Computed values

SG4 predicts that a bismuth dopant on a selenium site (site 1 of 2) in Ga2SeS [Pmn21, No. 31] (1 in 8) (remark: doubtful: it includes the strain energy of another functional's geometry) has a substitution energy of 2.1 eV.

rev-vdW-DF2 gives Cl substituting for S (site 4 of 5) in Hf2TaS5Te [P3m1] (1 in 20) (remark: doubtful: it includes the strain energy of another functional's geometry) a substitution energy of 0.1 eV.

OFR2 gives a silver dopant on a rhodium site in La5Rh2Au [Fmmm, No. 69] (1 in 8) (remark: doubtful: it includes the strain energy of another functional's geometry) a substitution energy of 1.3 eV.

PET-MAD-S 1.6 (machine-learned potential) gives a sodium dopant on a lead site in PbO2 [Pnma, No. 62] (1 in 8) a substitution energy of 4.2 eV.

N12 predicts that a niobium dopant on a zirconium site in ZrNiGa [P-62m, No. 189] (1 in 9) (remark: doubtful: it includes the strain energy of another functional's geometry) has a substitution energy of 0.9 eV.

HSE06 gives a lanthanum dopant on a barium site (20-fold site) in BaPt3 [C2/m, No. 12] (1 in 9) (remark: doubtful: it includes the strain energy of another functional's geometry) a substitution energy of -1.4 eV.

WC gives F substituting for O (site 3 of 3) in Ca3SiO5 [P63mc] (1 in 20) (remark: doubtful: it includes the strain energy of another functional's geometry) a substitution energy of 2.0 eV.

HSE06 predicts that a tin dopant on a zirconium site in Hf4ZrC4N [R3m, No. 160] (1 in 4) has a substitution energy of 6.0 eV.

PET-OMat-S (machine-learned potential) gives a zirconium dopant on a titanium site in Ti3Zn3N [Fd-3m, No. 227] (1 in 12) a substitution energy of 0.0 eV.

PBEsol predicts that an arsenic dopant on a phosphorus site in TaCo2P2 [P-3m1, No. 164] (1 in 12) has a substitution energy of 1.4 eV.

rev-vdW-DF2 gives an arsenic dopant on a selenium site (site 3 of 4) in Hf2ZrSnSe8 [P2/m, No. 10] (1 in 16) a substitution energy of 1.5 eV.

HSE06 gives an yttrium dopant on a magnesium site (site 3 of 3) in Mg3Zn5O8 [R3m, No. 160] (1 in 9) a substitution energy of 0.1 eV.

PBEsol predicts that a cadmium dopant on a copper site (site 1 of 3) in Ag5Cu3 [P4mm, No. 99] (1 in 12) has a substitution energy of -0.1 eV.

HSE06 predicts that a nitrogen dopant on an oxygen site (site 1 of 2) in ScGe2TaO8 [I-4m2, No. 119] (1 in 32) has a substitution energy of 5.0 eV.

BEEF-vdW predicts that Cd substituting for Zn (site 1 of 3) in Hg2Zn3Se5 [Cm] (1 in 9) has a substitution energy of 0.1 eV.

r2SCAN gives a gold dopant on a cadmium site in Cd2HgO3 [R-3m, No. 166] (1 in 8) a substitution energy of 3.3 eV.